Computed values

- MoO2(OH)-OMoO2OH + H2O2 in water, first intermediate of Mo-O bond cleavage without O-O scission of H2O2 (cluster model of MoO3), 3 further explicit waters, etchant at 1 mol/L, a path on which the metal first binds the new group; at this point: with the bond whole and a new group other than water on the metal: ωB97M-V/SMD//B3LYP-D4 Wiberg index of the scissile Mo–O bond to the leaving group 0.62, IAO charge on the central Mo atom 1.88 e, IAO atomic charge on the departing O atom -0.80 e